DFT results

At the r²SCAN+U level, layered LiCoO2 shows an average sound velocity v_m of 4.93 km s⁻¹, a highest acoustic velocity v_max over all propagation directions of 8.92 km s⁻¹, a slowest speed of sound in any crystal direction of 3.66 km s⁻¹, an acoustic impedance Z (polycrystal) of 39.4 MRayl and a κ_min (Cahill, 300 K) of 1.68 W m-1 K-1.
At the r²SCAN+rVV10 level, LaThN2I (I4mm, tetragonal) shows an average sound velocity v_m of 1.91 km s⁻¹, a highest acoustic velocity v_max over all propagation directions of 4.76 km s⁻¹, a slowest speed of sound in any crystal direction of 1.21 km s⁻¹, an acoustic impedance Z (polycrystal) of 25.1 MRayl and a κ_min (Cahill, 300 K) of 0.47 W m-1 K-1.
According to r²SCAN, LiHCl2 (Pmn21) has an average sound velocity v_m of 2.69 km s⁻¹, a highest acoustic velocity v_max over all propagation directions of 4.61 km s⁻¹, a slowest speed of sound in any crystal direction of 1.81 km s⁻¹, an acoustic impedance Z (polycrystal) of 7.8 MRayl and a κ_min (Cahill, 300 K) of 0.71 W m-1 K-1.
At the r²SCAN+rVV10 level, Cs2Zn10P3Br13 (Cm, monoclinic) shows an average sound velocity v_m of 1.81 km s⁻¹, a highest acoustic velocity v_max over all propagation directions of 3.29 km s⁻¹, a slowest speed of sound in any crystal direction of 1.29 km s⁻¹, an acoustic impedance Z (polycrystal) of 12.8 MRayl and a κ_min (Cahill, 300 K) of 0.37 W m-1 K-1.
According to r²SCAN+rVV10, K2SnAs2 (Ibam, orthorhombic) has an average sound velocity v_m of 1.66 km s⁻¹, a highest acoustic velocity v_max over all propagation directions of 3.88 km s⁻¹, a slowest speed of sound in any crystal direction of 0.85 km s⁻¹, an acoustic impedance Z (polycrystal) of 10.8 MRayl and a κ_min (Cahill, 300 K) of 0.32 W m-1 K-1.
At the r²SCAN+rVV10 level, Ba4(O2)Br6 (P63mc, hexagonal) shows an average sound velocity v_m of 1.67 km s⁻¹, a highest acoustic velocity v_max over all propagation directions of 3.31 km s⁻¹, a slowest speed of sound in any crystal direction of 1.33 km s⁻¹, an acoustic impedance Z (polycrystal) of 14.3 MRayl and a κ_min (Cahill, 300 K) of 0.33 W m-1 K-1.